First-principles data

Q: What does GGA-PBEsol give for a sheet of MnS2 (remark: doubtful: the moment doesn't fit the electron count, so bands are partly filled on this k-mesh)?
A: The density of states within about 0.4 eV of the Fermi energy is 0.402 states/eV per atom, the spin polarization ratio near the Fermi energy is -27.07 % and the largest on-site spin moment is 2.608 Bohr magnetons.

Q: What does TM give for RuCo3Si8 in Fmmm?
A: The density of states within about 0.4 eV of the Fermi energy is 0.436 states/eV per atom.

Q: What does HSE12s give for the Zr_{Ti} defect (next to 6 N) in Ti8Si2C3N3 in P-3m1 (4.17% Zr)?
A: The density of states within about 0.4 eV of the Fermi energy is 0.248 states/eV per atom.

Task: estimate the rev-vdW-DF2 result for BiBaSb in C2/c.
Answer: density of states within about 0.4 eV of the Fermi energy 0.509 states/eV per atom

Task: estimate the r²SCAN result for the neutral N_{i} defect in In3La9C2 in P-3m1 (28-atom cell).
Answer: density of states within about 0.4 eV of the Fermi energy 0.616 states/eV per atom

Task: estimate the HSE result for PtCaAs in P-6m2 (remark: doubtful).
Answer: density of states within about 0.4 eV of the Fermi energy 0.291 states/eV per atom

Q: What does vdW-DF3-opt1 give for the neutral Si_{Nb} defect in WNbGeSi3 in P4mm (24-atom cell)?
A: The density of states within about 0.4 eV of the Fermi energy is 0.339 states/eV per atom.

Q: What does r²SCAN give for Ag15Pt in P-6m2?
A: The density of states within about 0.4 eV of the Fermi energy is 0.286 states/eV per atom.

Task: estimate the r2SCAN+SOC result for the neutral Va_{C} defect (site 4 of 4) in NbZr6C7 in R-3m (42-atom cell).
Answer: density of states within about 0.4 eV of the Fermi energy 0.216 states/eV per atom

Q: What does DFT-LDA give for Nb4TaHfB8 in C2/m?
A: The density of states within about 0.4 eV of the Fermi energy is 0.254 states/eV per atom.

Q: What does r2SCAN+rVV10 give for a neutral Nb vacancy in NbNiSi in Imma (36-atom cell)?
A: The density of states within about 0.4 eV of the Fermi energy is 0.612 states/eV per atom.

Q: What does HSE give for the Ga_{Pt} defect in fluorite-type Al2Pt (1 in 16)?
A: The density of states within about 0.4 eV of the Fermi energy is 0.311 states/eV per atom.

Q: What does BEEF-vdW give for Sc2CrPt9 in P4/mmm?
A: The density of states within about 0.4 eV of the Fermi energy is 0.841 states/eV per atom, the spin polarization ratio near the Fermi energy is 28.82 % and the largest on-site spin moment is 2.900 Bohr magnetons.

Q: What does r2SCAN+D3(BJ)-ATM give for the As_{Te} defect (site 1 of 4) in TiHfSe2Te2 in P3m1 (1 in 12)?
A: The density of states within about 0.4 eV of the Fermi energy is 0.315 states/eV per atom.

Task: estimate the GGA-PBEsol result for the neutral Va_{Mn} defect in MnYSi in Pnma (24-atom cell).
Answer: density of states within about 0.4 eV of the Fermi energy 0.824 states/eV per atom, spin polarization ratio near the Fermi energy -6.07 %, total spin magnetic moment of the cell 2.999 Bohr magnetons and largest on-site spin moment 2.828 Bohr magnetons

Task: estimate the OFR2 result for the Ru_{Nb} defect (site 2 of 2) in NbSe2 in P6_3/mmc (1 in 16).
Answer: density of states within about 0.4 eV of the Fermi energy 0.514 states/eV per atom

Q: What does HSE give for GaAl2PN2 in C2?
A: The density of states within about 0.4 eV of the Fermi energy is 0.099 states/eV per atom.

Q: What does optB88-vdW give for the neutral Ge_{V} defect (site 2 of 3) in V3TiC2Ge2 in P3m1 (32-atom cell)?
A: The density of states within about 0.4 eV of the Fermi energy is 0.621 states/eV per atom.

Task: estimate the r²SCAN result for the Cu_{Ir} defect (next to 11 Ir and 1 W) in Ir8W in I4/mmm (1 in 24).
Answer: density of states within about 0.4 eV of the Fermi energy 0.774 states/eV per atom

Task: estimate the HSE result for the Si_{Ga} defect (14-fold site) in Ga3CoSc in Pm-3m (1 in 18).
Answer: density of states within about 0.4 eV of the Fermi energy 0.324 states/eV per atom

Q: What does HSE give for the Li_{Ag} defect (site 6 of 6) in CuAg2 in P3m1 (1 in 24)?
A: The density of states within about 0.4 eV of the Fermi energy is 0.230 states/eV per atom.

Q: What does AM05 give for the Ag_{Rh} defect in Heusler SnNiRh2 (1 in 16)?
A: The density of states within about 0.4 eV of the Fermi energy is 1.300 states/eV per atom, the total spin magnetic moment of the cell is 5.835 Bohr magnetons and the largest on-site spin moment is 0.492 Bohr magnetons.

Task: estimate the r²SCAN result for In3CdGa2Zr10 in Fmm2.
Answer: density of states within about 0.4 eV of the Fermi energy 1.050 states/eV per atom and mixing energy relative to Zr5GaCd2 and Zr5GaIn2 in the I4/mcm structure -0.187 meV/atom

Q: What does HSE give for TiS in P-6m2?
A: The density of states within about 0.4 eV of the Fermi energy is 0.128 states/eV per atom.